First-principles data

## lithium calcium orthosilicate (Li2CaSiO4) (I-42m, #121), (001) surface
r2SCAN results
adsorption energy for H2O bound to a cationic metal or metalloid centre: -1.38 eV
adsorption energy for NH3 bound to a cationic metal or metalloid centre: -0.96 eV
E_ads(H2O) − E_ads(NH3) on a metal or metalloid ion: -0.42 eV

## Ca3Co2O7 (Cmc21, #36), (100) surface
r²SCAN+U results
remark: with the H2O split
adsorption energy for H2O bound to a cationic metal or metalloid centre: -1.28 eV
E_ads(CO) − E_ads(H2O) on a metal or metalloid ion: 1.00 eV